Simulation summary

Compound & Case & Method & Remark & Absolute IR intensity A per cell (E-field perpendicular to the surface) [km/mol] \\
\hline
Si(001)-(2×1) slab with the remaining surface sites passivated by hydrogen & band of the scissor of SbH2 bonded to Ge (one mode per cell) at the reacting site after the step SbH3(g) → SbH2* + H* (at the two atoms of one dimer (bare Ge and bare Ge)), cell covering 2.4 square nanometres & rev-vdW-DF2 & not checked against measurements; the product may have lower forms & 0.1 \\